DFT results

C₇GePb₈ (#156); rev-vdW-DF2; density of states N(E) averaged over approximately EF ± 0.4 eV: 0.181 states/eV per atom
S₂W (#14), -2% uniaxial deformation along [001]; PBEsol; density of states N(E) averaged over approximately EF ± 0.4 eV: 0.244 states/eV per atom; strain energy: 3.857 meV atom⁻¹; longitudinal stress in uniaxial tension (+) or compression (−): -3.768 GPa
CuO (P63/mmc), at 2.5 GPa; AM05 (remark: doubtful); density of states N(E) averaged over approximately EF ± 0.4 eV: 0.972 states/eV per atom
Pt₃SSe₇Ti (#6); LDA; density of states N(E) averaged over approximately EF ± 0.4 eV: 0.232 states/eV per atom